DFT results

Tb7RhI12 (R-3), interstitial H, in the growth that favours it most / r2SCAN+rVV10 with HSE06 band edges (remark: further charges may be stable) / E_f(q = +1, EF = E_VBM): 0.30 eV
ordered Mg0.5Cd0.5Se (No. 156), Al_Mg defect, in the growth limit that most favours this defect / r2SCAN+rVV10 with HSE06 band edges / E_f(q = +1, EF = E_VBM): -1.47 eV / E_f(q = 0, EF = E_VBM): 0.85 eV
RbGaCr2O8 (No. 12), F_O defect, 4i site at (0.32, 0, 0.88), in equilibrium with the host's decomposition products / r2SCAN with HSE06 band edges (remark: further charges may be stable) / E_f(q = +1, EF = E_VBM): -1.22 eV / E_f(q = 0, EF = E_VBM): 1.05 eV
Cu2Al2SeS3 (No. 5), V_Se defect, in the growth limit that most favours this defect / r2SCAN with HSE06 band edges / E_f(q = +2, EF = E_VBM): 1.07 eV / E_f(q = +1, EF = E_VBM): 2.64 eV / E_f(q = 0, EF = E_VBM): 2.47 eV / E_f(q = -1, EF = E_VBM): 4.46 eV / E_f(q = -2, EF = E_VBM): 7.12 eV / E_f(q = -3, EF = E_VBM): 10.84 eV
Mg2CdSe3 (No. 9), Mg_Cd defect, in the growth limit that most favours this defect / r2SCAN+rVV10 with HSE06 band edges / E_f(q = +2, EF = E_VBM): 0.78 eV / E_f(q = 0, EF = E_VBM): 0.03 eV
Zn8Se7S (F-43m), F on S's site, in the growth that favours it most / r2SCAN with HSE06 band edges / E_f(q = +1, EF = E_VBM): -0.25 eV / E_f(q = -1, EF = E_VBM): 3.75 eV
NbS3-I (P-1), Br on S's site, site 2i at 0.04 0.13 0.84, in the growth that favours it most / r2SCAN+rVV10 with HSE06 band edges / E_f(q = +1, EF = E_VBM): 1.09 eV / E_f(q = -1, EF = E_VBM): 2.27 eV
ordered Mg0.5Zn0.5Se (No. 122), Zn_Mg defect, in the growth limit that most favours this defect / r2SCAN+rVV10 with HSE06 band edges / E_f(q = +2, EF = E_VBM): 0.69 eV / E_f(q = 0, EF = E_VBM): 0.00 eV
BiSnSbO6 (No. 163), H_i defect, in the growth limit that most favours this defect / r2SCAN with HSE06 band edges / E_f(q = +1, EF = E_VBM): -1.48 eV / E_f(q = -1, EF = E_VBM): 4.55 eV
3R-MoTe2 (R3m), Ta on Mo's site, in the growth that favours it most / r2SCAN+rVV10 with HSE06 band edges / E_f(q = 0, EF = E_VBM): 0.36 eV / E_f(q = -1, EF = E_VBM): 0.44 eV
ScI3 (No. 148), vanadium replacing Sc, in the growth limit that most favours this defect / r2SCAN+rVV10 with HSE06 band edges / E_f(q = +2, EF = E_VBM): 1.17 eV / E_f(q = +1, EF = E_VBM): 0.67 eV / E_f(q = 0, EF = E_VBM): 0.93 eV / E_f(q = -1, EF = E_VBM): 2.40 eV
In2Se2S (C2/m), interstitial S, in the growth that favours it most / r2SCAN+rVV10 with HSE06 band edges (remark: further charges may be stable; The perfect crystal gains by a distortion that a defect or a carrier set off in another calculation, so it is probably unstable at 0 K, and these numbers are for the undistorted form) / E_f(q = +4, EF = E_VBM): -0.43 eV / E_f(q = +2, EF = E_VBM): -0.53 eV / E_f(q = 0, EF = E_VBM): 0.22 eV / E_f(q = -2, EF = E_VBM): 4.23 eV
tetragonal Sr2MgMoO6, Mn_Mg defect, in the growth limit that most favours this defect / r2SCAN with HSE06 band edges / E_f(q = -1, EF = E_VBM): 4.41 eV
CdAlSbS (R3m), Si on Al's site, in the growth that favours it most / r2SCAN+rVV10 with HSE06 band edges / E_f(q = +1, EF = E_VBM): 0.19 eV / E_f(q = 0, EF = E_VBM): 1.22 eV
AgInGeTe4 (No. 82), F_Te defect, in the growth limit that most favours this defect / r2SCAN+rVV10 with HSE06 band edges / E_f(q = +1, EF = E_VBM): 0.94 eV / E_f(q = 0, EF = E_VBM): 1.62 eV / E_f(q = -1, EF = E_VBM): 2.03 eV
Sr5Ge2N6 (No. 15), N_i defect, reservoirs: phases into which the host would decompose / r2SCAN with HSE06 band edges (remark: further charges may be stable) / E_f(q = -3, EF = E_VBM): 9.25 eV
Ruddlesden-Popper Sr2SnO4 (No. 139), Sn_Sr defect, in the growth limit that most favours this defect / r2SCAN with HSE06 band edges (remark: further charges may be stable) / E_f(q = +2, EF = E_VBM): -2.83 eV / E_f(q = +1, EF = E_VBM): -0.16 eV / E_f(q = 0, EF = E_VBM): 1.66 eV
Zn2GeSiN4 (No. 4), O_N defect, Wyckoff 2a, (x, y, z) = (0.06, 0.34, 0.9), μi fixed by the compound's decomposition products / r2SCAN with HSE06 band edges / E_f(q = +1, EF = E_VBM): -1.83 eV / E_f(q = 0, EF = E_VBM): 2.28 eV / E_f(q = -1, EF = E_VBM): 7.07 eV
RbSmO2 (No. 166), Rb_Sm defect, in the growth limit that most favours this defect / r2SCAN with HSE06 band edges (remark: further charges may be stable) / E_f(q = -1, EF = E_VBM): 3.50 eV / E_f(q = -2, EF = E_VBM): 5.05 eV
BiRhSe (No. 198), As_Se defect, in the growth limit that most favours this defect / r2SCAN with HSE06 band edges / E_f(q = 0, EF = E_VBM): 0.90 eV / E_f(q = -1, EF = E_VBM): 0.90 eV
BaB2Se4 (No. 9), Nd_Ba defect, in the growth limit that most favours this defect / r2SCAN+rVV10 with HSE06 band edges / E_f(q = +1, EF = E_VBM): 0.21 eV / E_f(q = 0, EF = E_VBM): 2.30 eV / E_f(q = -1, EF = E_VBM): 4.74 eV
3R-MoS2 (No. 160), Cl_S defect, lattice site 3a (0 0 0.42), growth environment most favourable for its incorporation / r2SCAN+rVV10 with HSE06 band edges / E_f(q = +1, EF = E_VBM): 0.56 eV / E_f(q = 0, EF = E_VBM): 1.52 eV / E_f(q = -1, EF = E_VBM): 3.02 eV
ordered Mg0.75Cd0.25Te (No. 215), V_Mg defect, in the growth limit that most favours this defect / r2SCAN+rVV10 with HSE06 band edges (remark: further charges may be stable) / E_f(q = +3, EF = E_VBM): 1.37 eV / E_f(q = +2, EF = E_VBM): 1.35 eV / E_f(q = 0, EF = E_VBM): 2.40 eV / E_f(q = -1, EF = E_VBM): 2.90 eV / E_f(q = -2, EF = E_VBM): 4.25 eV
MgCdSi2P4 (No. 82), Al_Mg defect, in the growth limit that most favours this defect / r2SCAN with HSE06 band edges / E_f(q = +1, EF = E_VBM): -0.94 eV / E_f(q = 0, EF = E_VBM): 1.13 eV